{"compound": "Nb4Co5Sb5", "space_group": "I-4, tetragonal", "system": "neutral vacancy on the Sb sublattice (V_Sb) (4-fold site), vs. pure elements, 28 atoms/cell", "method": "r2SCAN+rVV10", "remark": "doubtful: it includes the strain energy of another functional's geometry", "formation energy E_f [eV]": 5.8}
{"compound": "Ca2Ru2BC", "space_group": "P4mm, tetragonal", "method": "HSE06", "Debye temperature from elastic constants [K]": 386.0}
{"compound": "Sc4FeAl3", "space_group": "P4/mmm, tetragonal", "system": "(110) face, 9.1 Å thick", "method": "SCAN+rVV10", "remark": "doubtful", "vacuum work function [eV]": 3.9}
{"compound": "SrAg8Ga4", "space_group": "C2/m, monoclinic", "system": "neutral vacancy on the Ag sublattice (V_Ag) (10-fold site), 26-atom supercell", "method": "r2SCAN", "average outward displacement of the defect's nearest neighbors [angstrom]": -0.052, "greatest distance moved by any host atom [angstrom]": 0.148}
{"compound": "diamond cubic Sn", "system": "substitutional Cu impurity (Cu_Sn), 1 out of 32", "method": "PBEsol", "electronic DOS in a window of about ±0.4 eV centered on the Fermi energy [states/eV per atom]": 0.290}
{"compound": "NbRuCo", "system": "thin (11-20)-oriented layer, about 8 Å thick, with nickel in place of the outermost cobalt", "method": "HSE06", "calculated E_g [eV]": 0.0}
{"compound": "In6Al7", "space_group": "R-3m, rhombohedral", "system": "(10-11) face, 9.5 Å thick", "method": "HISS", "remark": "doubtful: it includes the strain energy of another functional's geometry", "surface energy γ [J/m^2]": 0.6}
{"compound": "ordered BiOCl0.5Br0.5", "space_group": "P4mm, tetragonal", "method": "rev-vdW-DF2", "V/N [Å³/atom]": 20}